| Formula | Space group | Case | Method | Remark | Result |
|---|---|---|---|---|---|
| Al₃Ni₅ | No. 65 | 0.2 at.% Al excess, a < b | RPBE + dilute-defect thermodynamics | the same calculation in r2SCAN missed its lab check on diffusion in compounds; a lower path may exist | effective activation energy at 300 °C of diffusion by the Al vacancy, formation plus migration (along a) 3.77 eV; effective activation energy at 300 °C of diffusion by the Al antisite-vacancy pair, formation plus migration (along a) 2.71 eV; effective activation energy at 300 °C of diffusion by the divacancy, formation plus migration (along a) 3.68 eV; effective activation energy at 300 °C of diffusion by the Al interstitial, formation plus migration (along a) 4.23 eV |
| ScAl₃ | No. 221 | Sc-rich by 0.2 at.% | PBEsol + dilute-defect thermodynamics | the same calculation in r2SCAN missed its lab check on diffusion in compounds | effective activation energy at 300 °C of diffusion by the Al vacancy, formation plus migration 1.85 eV; effective activation energy at 300 °C of diffusion by the Al antisite-vacancy pair, formation plus migration 9.17 eV; effective activation energy at 300 °C of diffusion by the Sc antisite-vacancy pair, formation plus migration 1.88 eV; effective activation energy at 300 °C of diffusion by the Sc interstitial, formation plus migration 3.82 eV |
| CuAl | C2/m | 0.2 at.% excess Al, cell with β = 125° | PBEsol + dilute-defect thermodynamics | the same calculation in r2SCAN missed its lab check on diffusion in compounds | effective activation energy at 300 °C of diffusion by the Al vacancy, formation plus migration (along a) 2.21 eV; effective activation energy at 300 °C of diffusion by the Cu vacancy, formation plus migration (along a) 1.43 eV; effective activation energy at 300 °C of diffusion by the Al interstitial, formation plus migration (along a) 1.77 eV; effective activation energy at 300 °C of diffusion by the Cu interstitial, formation plus migration (along a) 2.39 eV |
| Al₃Os₂ | No. 139 | Al-rich by 0.2 at.% | PBEsol + dilute-defect thermodynamics | the same calculation in r2SCAN missed its lab check on diffusion in compounds; uses lower magnetic states in which it wasn't relaxed | effective activation energy at 300 °C of diffusion by the Al vacancy, formation plus migration (along c) 5.05 eV |
| TaAl₃ | No. 139 | D0_22 structure, 0.2 at.% excess Ta | RPBE + dilute-defect thermodynamics | the same calculation in r2SCAN missed its lab check on diffusion in compounds | effective activation energy at 300 °C of diffusion by the Al vacancy, formation plus migration (in the basal plane) 2.08 eV; effective activation energy at 300 °C of diffusion by the Al antisite-vacancy pair, formation plus migration (in the basal plane) 9.49 eV; effective activation energy at 300 °C of diffusion by the Ta antisite-vacancy pair, formation plus migration (in the basal plane) 2.16 eV; effective activation energy at 300 °C of diffusion by the Al interstitial, formation plus migration (in the basal plane) 5.25 eV; effective activation energy at 300 °C of diffusion by the Ta interstitial, formation plus migration (in the basal plane) 6.20 eV |
| TiAl₂ | No. 65 | 0.2 at.% Al excess, a < b | r2SCAN + dilute-defect thermodynamics | this method missed its lab check on diffusion in compounds | effective activation energy at 300 °C of diffusion by the Al vacancy, formation plus migration (along b) 3.90 eV; effective activation energy at 300 °C of diffusion by the Al interstitial, formation plus migration (along b) 5.40 eV |
| Cu2Al3 | P-3m1 | 0.2 at.% excess Al | PBEsol + dilute-defect thermodynamics | the same calculation in r2SCAN missed its lab check on diffusion in compounds | effective activation energy at 300 °C of diffusion by the Al vacancy, formation plus migration (along c) 1.20 eV; effective activation energy at 300 °C of diffusion by the Al interstitial, formation plus migration (along c) 1.91 eV |
| Mo₃Al₈ | No. 12 | 0.2 at% Mo above stoichiometry, axes chosen so that β = 101° | RPBE + dilute-defect thermodynamics | the same calculation in r2SCAN missed its lab check on diffusion in compounds | effective activation energy at 300 °C of diffusion by the Al vacancy, formation plus migration (along a) 2.50 eV; effective activation energy at 300 °C of diffusion by the Al interstitial, formation plus migration (along a) 5.29 eV |